Simulation summary

| Formula | Case | Theory | Result |
|---|---|---|---|
| wurtzite aluminium nitride | B<sub>Al</sub>-Si<sub>Al</sub> pair, charge 0, spin 1/2, about C1 symmetry, nucleus: Al with 4 N at 1.88 to 1.93 Å, 2.48 Å from the atom with the most spin | r2SCAN on HSE06 geometries | ²⁷Al quadrupolar coupling constant -2.26 MHz; spin density integrated over the atom's Voronoi cell 0.063 electrons |
| sapphire (aluminum(III) oxide) | Mg<sub>Al</sub>-Zr<sub>Al</sub> pair, charge -1, spin 1/2, about C1 symmetry, nucleus: Al with 6 O at 1.78 to 2.00 Å, 3.62 Å from the atom with the most spin | HSE06 | ²⁷Al quadrupolar coupling constant -6.60 MHz; EFG asymmetry parameter η 0.36; spin density integrated over the atom's Voronoi cell 0.004 electrons; s-orbital spin population in the atom's PAW sphere 0.003 electrons; local p-channel spin population (PAW-sphere projection) 0.002 electrons; integrated d spin density inside the atomic PAW sphere 0.001 electrons |